Calculated properties

Crystal & Symmetry & Case & Theory & Result & lab value \\
\hline
Co$_2$Si (cobalt silicide) & P6$_3$/mmc & P = 10 GPa & DFT (PBE) & a 3.841 Å; lattice parameter c 4.814 Å; ρ 7.882 g cm⁻³; nearest-neighbor distance averaged over all atoms 2.281 Å; mean radius of the first coordination shell around the cobalt site 2.468 Å & Co2Si (α (orthorhombic), Pnma) at ambient pressure: density 7.42 g/cm³ \\
SrCaCo2O5 & Pmmm & -1.6% biaxial strain in the (001) plane & DFT (PBEsol) & a 3.525 Å; lattice constant b 5.281 Å; lattice parameter c 5.453 Å; ρ 5.327 g cm⁻³; nearest-neighbor distance averaged over all atoms 1.969 Å; minimum distance from O to its nearest neighbors 1.762 Å & - \\
SrMnAs2O7 & P-1 & - & PBE+U & a 5.791 Å; lattice constant b 7.175 Å; lattice parameter c 7.508 Å & - \\
MgCdZn2S4 & P3m1 & - & DFT (PBE) & a 3.972 Å; lattice parameter c 13.06 Å; ρ 3.682 g cm⁻³; nearest-neighbor distance averaged over all atoms 2.397 Å; minimum distance from Zn to its nearest neighbors 2.347 Å; maximum first-shell Zn–neighbour separation r$_{max}$ 2.408 Å & - \\